Simulation summary

According to HSE06 hybrid DFT, spinel MgGa2O4 (space group Fd-3m) has a calculated energy band gap of 5.1 eV.